At the a collision-limit estimate on ωB97M(2)//PBE0-D3(BJ) level, the gas-phase reaction MgClI → MgCl + I (remark: not checked against measurements) shows a log10 of an upper bound on the high-pressure rate constant in s⁻¹ (200 °C) of -19.0, a log10 of an upper bound on the high-pressure rate constant in s⁻¹ (300 °C) of -12.9 and a log10 of an upper bound on the high-pressure rate constant in s⁻¹ (400 °C) of -8.6.